Computed values

At the hybrid DFT (HSE06) level, near-interface oxygen vacancy in a-SiO2/a-InGaZnO4 (at a depth of 0.3 Å in amorphous SiO2 from interface 1, with 1 In, 1 Si and 1 Zn nearest neighbors) (remark: one site in one model; this method missed its lab check) shows an isotropic Si-29 hyperfine coupling of the atom with the most spin (charge state +1) of -465.1 MHz.
At the DFT (r2SCAN) level, a Ga atom (neighbours O at 1.87, 1.91, 1.93 and 2.31 Å; H at 1.56 Å; nearest metal Ga at 2.97 Å; 1.56 Å from the defect) at interstitial H (charge -1; as H on metal; nearest metals Ga at 1.6 Å, In at 2.5 Å, In at 2.7 Å, Ga at 3.2 Å and Ga at 3.3 Å) in amorphous 3:2:1 indium-gallium-zinc oxide (remark: such values missed their lab check; a learned potential made the glass; usually not the lowest form at this charge; includes a lasting rearrangement of the glass) shows a quadrupole coupling C_Q of ⁷¹Ga of -20.7 MHz and a field-gradient asymmetry η of 0.83.
At the r2SCAN with half a core hole level, an O atom (neighbours Ga at 1.82 Å (which has 4 O), Zn at 1.98 Å (5 O), In at 2.14 Å (4 O); 2.4 Å from the defect) at an O vacancy (charge 0; the missing O was bonded to 1 In and 2 Ga; nearest metals Ga at 1.6 Å, In at 1.7 Å, Ga at 2.5 Å, Zn at 3.0 Å and Ga at 3.5 Å) in low-density amorphous structure of InGaZnO4 at 5.53 grams per cubic centimetre (smeared by 1 eV, energy axis anchored to the peak position measured for ZnO) (remark: not checked against measurements; a learned potential made the glass) shows a peak cross-section of the O K-edge absorption (1st of 2 peaks) of 1.34 Mb and a peak cross-section of the O K-edge absorption (2nd of 2 peaks) of 0.92 Mb.
According to PBE0-D4//rev-vdW-DF2, solid Al(iPr-amd)3 (molecular crystal, space group R3, 1 formula unit per primitive cell, hypothetical packing copied from the In analogue, an ordered model of a disordered crystal) (remark: the same calculation in rev-vdW-DF2 missed its lab check on differences between like compounds; melting and decomposition are ignored; this method overstates metal-organics' vapor pressures, on average over tenfold) has a log10 of the vapor pressure in Pa (25 °C) of -0.6, a log10 of the vapor pressure in Pa (125 °C) of 4.2, a log10 of the vapor pressure in Pa (175 °C) of 5.8, a log10 of the vapor pressure in Pa (225 °C) of 7.0 and a sublimation temperature at a vapor pressure of 1 Torr of 348 K.